Computed values

the gas-phase EI fragmentation SiHFClI + e⁻ → [SiHClI]⁺ + F + 2e⁻ was studied in r²SCAN-D4//ωB97X-D3(BJ) (remark: not checked against measurements), where its thermochemical threshold at 0 K equals 13.99 eV.
Within r²SCAN-D4//ωB97X-D3(BJ), the gas-phase dissociative ionization e⁻ + W(C6H6)(CO)3 → W(CO)3 + C6H6⁺ + 2 e⁻ (remark: not checked against measurements) is found to have a thermochemical threshold at 0 K of 12.25 eV.
the gas-phase dissociative ionization e⁻ + AsOI → AsI⁺ + O + 2 e⁻ was studied in ωB97M-V//ωB97X-D3(BJ) (remark: not checked against measurements), where its thermochemical threshold at 0 K equals 13.33 eV.
O<sub>2</sub>CH⁻ formation from BCl<sub>2</sub>(O<sub>2</sub>CH) by gas-phase DEA with loss of neutral BCl<sub>2</sub> was studied in B2GP-PLYP-D3(BJ)//ωB97X-D3(BJ) (remark: not checked against measurements), where its thermochemical threshold at 0 K equals 2.09 eV.
gas-phase negative ion formation via e⁻ + WCl<sub>2</sub>Br<sub>3</sub> → WCl<sub>2</sub>Br<sub>2</sub>⁻ + Br was studied in ωB97M-V//ωB97X-D3(BJ) (remark: not checked against measurements; far from the other functionals), where its thermochemical threshold at 0 K equals -0.52 eV.
the ionizing collision of an electron with a free ZrH<sub>2</sub>F molecule producing ZrH<sub>2</sub> + F⁺ + 2e was studied in PBE0-D3(BJ)//ωB97X-D3(BJ) (remark: not checked against measurements), where its thermochemical threshold at 0 K equals 24.17 eV.
the electron-induced heterolytic dissociation FeH(CO)<sub>2</sub> → FeH(CO)⁻ + CO⁺ in the gas phase was studied in ωB97M-V//ωB97X-D3(BJ) (remark: not checked against measurements; unsure, as CCSD(T) disagrees; a ground state's spin is unsure; spin-contaminated), where its thermochemical threshold at 0 K equals 14.03 eV.
Within PBE0-D3(BJ)//ωB97X-D3(BJ), the gas-phase dissociative ionization e⁻ + ZnEt(NEt2) → ZnEt + NEt2⁺ (rearranged) + 2 e⁻ (remark: not checked against measurements) is found to have a thermochemical threshold at 0 K of 8.02 eV.
the gas-phase dissociative electron attachment e⁻ + Rh(acac)2 → Rh(acac)⁻ + acac (acac: acetylacetonato) was studied in PBE0-D3(BJ)//ωB97X-D3(BJ) (remark: not checked against measurements; a ground state's spin is unsure), where its thermochemical threshold at 0 K equals 3.40 eV.
Within CCSD(T)//ωB97X-D3(BJ), the gas-phase dissociative electron attachment e⁻ + MgCl(OEt) → MgCl + OEt⁻ (remark: not checked against measurements) is found to have a thermochemical threshold at 0 K of 2.51 eV.
Within r²SCAN-D4//ωB97X-D3(BJ), the gas-phase ion-pair formation e⁻ + InMe2(iPr) → InMe2⁻ + iPr⁺ + e⁻ (remark: not checked against measurements) is found to have a thermochemical threshold at 0 K of 8.21 eV.
the gas-phase ion-pair formation e⁻ + SiH2MeCl → SiH2Me⁺ + Cl⁻ + e⁻ was studied in PBE0-D3(BJ)//ωB97X-D3(BJ) (remark: not checked against measurements), where its thermochemical threshold at 0 K equals 8.61 eV.
the ionizing collision of an electron with a free PtF<sub>5</sub> molecule producing PtF<sub>4</sub> + F⁺ + 2e was studied in PBE0-D3(BJ)//ωB97X-D3(BJ) (remark: not checked against measurements), where its thermochemical threshold at 0 K equals 18.71 eV.
the gas-phase dissociative electron attachment e⁻ + TMCTS → C3H13O4Si4 (SMILES C[SiH]1O[SiH]O[SiH](C)O[SiH](C)O1) + CH3⁻ (parent molecule: 2,4,6,8-tetramethylcyclotetrasiloxane) was studied in PBE0-D3(BJ)//ωB97X-D3(BJ) (remark: not checked against measurements), where its thermochemical threshold at 0 K equals 3.98 eV.
Within PBE0-D3(BJ)//ωB97X-D3(BJ), dissociative electron attachment to gas-phase Fe(CO)(NO)<sub>2</sub> producing Fe(CO)(NO)⁻ and NO (remark: not checked against measurements) is found to have a thermochemical threshold at 0 K of 0.85 eV.
Within CCSD(T)//ωB97X-D3(BJ), the ionizing collision of an electron with a free SnF<sub>3</sub>Br molecule producing SnF<sub>2</sub>Br + F⁺ + 2e (remark: not checked against measurements) is found to have a thermochemical threshold at 0 K of 22.01 eV.